Calculated properties

Compound, Method, Remark, Result
cubic MgSe₂(100)/TiO₂(100) [P4₂/mnm], r²SCAN+rVV10, -, work of separation 0.834 J/m²; shortest distance across 2.06 Å; interface dipole -0.0457 eV
orthorhombic SnWO₄(010)/hexagonal GaN(112̄0), r²SCAN+rVV10, -, work of separation 0.839 J/m²; shortest distance across 2.26 Å; interface dipole -0.212 eV
tetragonal K₂MgH₄(001)/cubic Si(100), r²SCAN+rVV10, -, work of separation 1.05 J/m²; shortest distance across 1.73 Å; interface dipole -5.16 eV
"rhombohedral NaYS₂(101̄4)/cubic Si(110), coincidence cell 4", r²SCAN+rVV10, -, work of separation 0.762 J/m²; shortest distance across 2.26 Å; interface dipole -1.76 eV
"B1 MgO(100)/hexagonal AgCoO₂(0001), coincidence cell 2", r²SCAN+rVV10, -, work of separation 0.741 J/m²; shortest distance across 2.21 Å; interface dipole -2.10 eV
"Pm-3m ScPt3(110) on Fm-3m Co2FeAl(110), fit 3", r²SCAN+rVV10, -, work of separation 4.45 J/m²; shortest distance across 2.42 Å; contact potential -0.0419 eV
hexagonal TaB₂(0001)/tetragonal CaMoO₄(101), r²SCAN+rVV10, this method failed a lab check: work of separation, work of separation 1.75 J/m²
hexagonal PbI₂(0001) [4H polytype]/cubic BaSnO₃(110), r²SCAN+rVV10, -, work of separation 0.480 J/m²; shortest distance across 2.24 Å; interface dipole 0.991 eV
hcp Er(0001)/hexagonal close-packed Lu(0001), r²SCAN+rVV10, -, work of separation 2.81 J/m²; shortest distance across 3.42 Å; contact potential -0.111 eV
layered hexagonal MgMoN₂(0001)/anosovite-type Ta₃N₅(001), r²SCAN+rVV10, -, work of separation 3.10 J/m²; shortest distance across 1.97 Å; interface dipole -0.240 eV
cubic CaSe(100)/tetragonal Ca₂ZnN₂(001), r²SCAN+rVV10, -, work of separation 0.529 J/m²; shortest distance across 2.35 Å; interface dipole 0.941 eV
hexagonal C(0001)/cubic BaS(100), r²SCAN+rVV10, this method failed a lab check: work of separation, work of separation 0.318 J/m²